Computed values

crystal; theory; remark; result
amorphous tin indium gallium oxide (Sn0.38In0.36Ga0.26O1.69); r²SCAN+rVV10; "a learned potential made the glass; this method failed its lab check; its conductivities tend to be low"; "vibrational thermal conductivity at 100 K in the Allen–Feldman model 0.429 W/mK; vibrational thermal conductivity at 150 K in the Allen–Feldman model 0.571 W/mK; vibrational thermal conductivity at 200 K in the Allen–Feldman model 0.671 W/mK; vibrational thermal conductivity at 250 K in the Allen–Feldman model 0.741 W/mK; vibrational thermal conductivity at 400 K in the Allen–Feldman model 0.851 W/mK; vibrational thermal conductivity at 500 K in the Allen–Feldman model 0.884 W/mK"
amorphous SnSiZnOx (Sn:Si:Zn = 79:13:8); r²SCAN+rVV10; "a learned potential made the glass; this method failed its lab check; its conductivities tend to be low"; vibrational thermal conductivity at 600 K in the Allen–Feldman model 0.808 W/mK
amorphous Sb–P–Te (34 at.% Sb, 14 at.% P and 52 at.% Te); r²SCAN+rVV10; "a learned potential made the glass; this method failed its lab check; its conductivities tend to be low"; "vibrational thermal conductivity at 100 K in the Allen–Feldman model 0.154 W/mK; vibrational thermal conductivity at 150 K in the Allen–Feldman model 0.161 W/mK; vibrational thermal conductivity at 200 K in the Allen–Feldman model 0.163 W/mK; vibrational thermal conductivity at 250 K in the Allen–Feldman model 0.164 W/mK; vibrational thermal conductivity at 400 K in the Allen–Feldman model 0.166 W/mK; vibrational thermal conductivity at 500 K in the Allen–Feldman model 0.166 W/mK"
amorphous Y0.64Hf0.36Ox; r²SCAN+rVV10; "a learned potential made the glass; this method failed its lab check; its conductivities tend to be low"; vibrational thermal conductivity at 600 K in the Allen–Feldman model 0.990 W/mK
amorphous Si–Te–Se (12 at.% Si, 80 at.% Te and 8 at.% Se); r²SCAN+rVV10; "a learned potential made the glass; this method failed its lab check; its conductivities tend to be low"; "vibrational thermal conductivity at 100 K in the Allen–Feldman model 0.123 W/mK; vibrational thermal conductivity at 150 K in the Allen–Feldman model 0.126 W/mK; vibrational thermal conductivity at 200 K in the Allen–Feldman model 0.128 W/mK; vibrational thermal conductivity at 250 K in the Allen–Feldman model 0.128 W/mK; vibrational thermal conductivity at 400 K in the Allen–Feldman model 0.129 W/mK; vibrational thermal conductivity at 500 K in the Allen–Feldman model 0.129 W/mK"
amorphous silicon-nitrogen (72 at.% Si and 28 at.% N, 2.377 g/cc); r²SCAN+rVV10; "a learned potential made the glass; this method failed its lab check; its conductivities tend to be low"; "vibrational thermal conductivity at 100 K in the Allen–Feldman model 0.417 W/mK; vibrational thermal conductivity at 150 K in the Allen–Feldman model 0.582 W/mK; vibrational thermal conductivity at 200 K in the Allen–Feldman model 0.684 W/mK; vibrational thermal conductivity at 250 K in the Allen–Feldman model 0.748 W/mK; vibrational thermal conductivity at 400 K in the Allen–Feldman model 0.840 W/mK; vibrational thermal conductivity at 500 K in the Allen–Feldman model 0.866 W/mK"
amorphous Al0.74Si0.26Ox; r²SCAN+rVV10; "a learned potential made the glass; this method failed its lab check; its conductivities tend to be low"; vibrational thermal conductivity at 600 K in the Allen–Feldman model 1.50 W/mK
amorphous Sb31As26Se32Te11; r²SCAN+rVV10; "a learned potential made the glass; this method failed its lab check; its conductivities tend to be low"; vibrational thermal conductivity at 600 K in the Allen–Feldman model 0.156 W/mK
amorphous In0.32Zn0.3Zr0.23Hf0.15Ox; r²SCAN+rVV10; "a learned potential made the glass; this method failed its lab check; its conductivities tend to be low"; "vibrational thermal conductivity at 100 K in the Allen–Feldman model 0.451 W/mK; vibrational thermal conductivity at 150 K in the Allen–Feldman model 0.610 W/mK; vibrational thermal conductivity at 200 K in the Allen–Feldman model 0.722 W/mK; vibrational thermal conductivity at 250 K in the Allen–Feldman model 0.799 W/mK; vibrational thermal conductivity at 400 K in the Allen–Feldman model 0.916 W/mK; vibrational thermal conductivity at 500 K in the Allen–Feldman model 0.951 W/mK"
amorphous SiB (2.318 g/cc); r²SCAN+rVV10; "a learned potential made the glass; this method failed its lab check; its conductivities tend to be low"; "vibrational thermal conductivity at 100 K in the Allen–Feldman model 0.398 W/mK; vibrational thermal conductivity at 150 K in the Allen–Feldman model 0.557 W/mK; vibrational thermal conductivity at 200 K in the Allen–Feldman model 0.655 W/mK; vibrational thermal conductivity at 250 K in the Allen–Feldman model 0.716 W/mK; vibrational thermal conductivity at 400 K in the Allen–Feldman model 0.801 W/mK; vibrational thermal conductivity at 500 K in the Allen–Feldman model 0.825 W/mK"
amorphous Ge–Sb–Te (5 at.% Ge, 33 at.% Sb and 62 at.% Te); r²SCAN+rVV10; "a learned potential made the glass; this method failed its lab check; its conductivities tend to be low"; vibrational thermal conductivity at 600 K in the Allen–Feldman model 0.161 W/mK
amorphous Sn0.56Si0.3Al0.14Ox; r²SCAN+rVV10; "a learned potential made the glass; this method failed its lab check; its conductivities tend to be low"; "vibrational thermal conductivity at 100 K in the Allen–Feldman model 0.362 W/mK; vibrational thermal conductivity at 150 K in the Allen–Feldman model 0.486 W/mK; vibrational thermal conductivity at 200 K in the Allen–Feldman model 0.573 W/mK; vibrational thermal conductivity at 250 K in the Allen–Feldman model 0.635 W/mK; vibrational thermal conductivity at 400 K in the Allen–Feldman model 0.736 W/mK; vibrational thermal conductivity at 500 K in the Allen–Feldman model 0.769 W/mK"
amorphous Ge–As–Te–Se (36 at.% Ge, 20 at.% As, 19 at.% Te and 25 at.% Se); r²SCAN+rVV10; "a learned potential made the glass; this method failed its lab check; its conductivities tend to be low"; "vibrational thermal conductivity at 100 K in the Allen–Feldman model 0.143 W/mK; vibrational thermal conductivity at 150 K in the Allen–Feldman model 0.152 W/mK; vibrational thermal conductivity at 200 K in the Allen–Feldman model 0.155 W/mK; vibrational thermal conductivity at 250 K in the Allen–Feldman model 0.157 W/mK; vibrational thermal conductivity at 400 K in the Allen–Feldman model 0.159 W/mK; vibrational thermal conductivity at 500 K in the Allen–Feldman model 0.160 W/mK"
amorphous hafnium tellurium oxide (Te/(Hf+Te) = 0.3); r²SCAN+rVV10; "a learned potential made the glass; this method failed its lab check; its conductivities tend to be low"; "vibrational thermal conductivity at 100 K in the Allen–Feldman model 0.356 W/mK; vibrational thermal conductivity at 150 K in the Allen–Feldman model 0.482 W/mK; vibrational thermal conductivity at 200 K in the Allen–Feldman model 0.578 W/mK; vibrational thermal conductivity at 250 K in the Allen–Feldman model 0.648 W/mK; vibrational thermal conductivity at 400 K in the Allen–Feldman model 0.763 W/mK; vibrational thermal conductivity at 500 K in the Allen–Feldman model 0.799 W/mK"
amorphous Ta0.71Bi0.29Ox; r²SCAN+rVV10; "a learned potential made the glass; this method failed its lab check; its conductivities tend to be low"; vibrational thermal conductivity at 600 K in the Allen–Feldman model 0.742 W/mK
amorphous hafnium silicon oxide (Si/(Hf+Si) = 0.25); r²SCAN+rVV10; "a learned potential made the glass; this method failed its lab check; its conductivities tend to be low"; vibrational thermal conductivity at 600 K in the Allen–Feldman model 0.835 W/mK
amorphous Si0.55Mg0.45Ox; r²SCAN+rVV10; "a learned potential made the glass; this method failed its lab check; its conductivities tend to be low"; vibrational thermal conductivity at 600 K in the Allen–Feldman model 1.23 W/mK
non-crystalline B13C57H6Si24 (2.002 g/cc); r²SCAN+rVV10; "a learned potential made the glass; this method failed its lab check; its conductivities tend to be low"; vibrational thermal conductivity at 600 K in the Allen–Feldman model 1.09 W/mK
amorphous Ge–Sb–Se (25 at.% Ge, 20 at.% Sb and 55 at.% Se); r²SCAN+rVV10; "a learned potential made the glass; this method failed its lab check; its conductivities tend to be low"; vibrational thermal conductivity at 600 K in the Allen–Feldman model 0.158 W/mK
amorphous Si–Se (34 at.% Si and 66 at.% Se); r²SCAN+rVV10; "a learned potential made the glass; this method failed its lab check; its conductivities tend to be low"; "vibrational thermal conductivity at 100 K in the Allen–Feldman model 0.131 W/mK; vibrational thermal conductivity at 150 K in the Allen–Feldman model 0.149 W/mK; vibrational thermal conductivity at 200 K in the Allen–Feldman model 0.160 W/mK; vibrational thermal conductivity at 250 K in the Allen–Feldman model 0.167 W/mK; vibrational thermal conductivity at 400 K in the Allen–Feldman model 0.178 W/mK; vibrational thermal conductivity at 500 K in the Allen–Feldman model 0.180 W/mK"
amorphous H35Si30N25O10 at 2.206 g/cm³; r²SCAN+rVV10; "a learned potential made the glass; this method failed its lab check; its conductivities tend to be low"; "vibrational thermal conductivity at 100 K in the Allen–Feldman model 0.329 W/mK; vibrational thermal conductivity at 150 K in the Allen–Feldman model 0.469 W/mK; vibrational thermal conductivity at 200 K in the Allen–Feldman model 0.571 W/mK; vibrational thermal conductivity at 250 K in the Allen–Feldman model 0.650 W/mK; vibrational thermal conductivity at 400 K in the Allen–Feldman model 0.803 W/mK; vibrational thermal conductivity at 500 K in the Allen–Feldman model 0.861 W/mK"
amorphous Si0.58Zn0.33Sr0.09Ox; r²SCAN+rVV10; "a learned potential made the glass; this method failed its lab check; its conductivities tend to be low"; vibrational thermal conductivity at 600 K in the Allen–Feldman model 0.752 W/mK
amorphous Ge–Sb–Te (7 at.% Ge, 27 at.% Sb and 66 at.% Te); r²SCAN+rVV10; "a learned potential made the glass; this method failed its lab check; its conductivities tend to be low"; "vibrational thermal conductivity at 100 K in the Allen–Feldman model 0.145 W/mK; vibrational thermal conductivity at 150 K in the Allen–Feldman model 0.150 W/mK; vibrational thermal conductivity at 200 K in the Allen–Feldman model 0.152 W/mK; vibrational thermal conductivity at 250 K in the Allen–Feldman model 0.154 W/mK; vibrational thermal conductivity at 400 K in the Allen–Feldman model 0.155 W/mK; vibrational thermal conductivity at 500 K in the Allen–Feldman model 0.155 W/mK"
amorphous Si0.51Ti0.25La0.18Zr0.06Ox; r²SCAN+rVV10; "a learned potential made the glass; this method failed its lab check; its conductivities tend to be low"; "vibrational thermal conductivity at 100 K in the Allen–Feldman model 0.387 W/mK; vibrational thermal conductivity at 150 K in the Allen–Feldman model 0.534 W/mK; vibrational thermal conductivity at 200 K in the Allen–Feldman model 0.638 W/mK; vibrational thermal conductivity at 250 K in the Allen–Feldman model 0.713 W/mK; vibrational thermal conductivity at 400 K in the Allen–Feldman model 0.844 W/mK; vibrational thermal conductivity at 500 K in the Allen–Feldman model 0.890 W/mK"